DFT results

crystal, symmetry, case, functional, binding energy (positive if they attract) (Si_Al(+1) + Zr_Al(+1) → Si_Al–Zr_Al(+2)) [eV], binding energy (positive if they attract) (Si_Al(+1) + Zr_Al(-1) → Si_Al–Zr_Al(0)) [eV], binding energy (positive if they attract) (Si_Al(-1) + Zr_Al(-1) → Si_Al–Zr_Al(-2)) [eV]
α-Al2O3, R-3c, Si on Al's site next to Zr on Al's site, HSE06, -0.35, 2.36, 1.70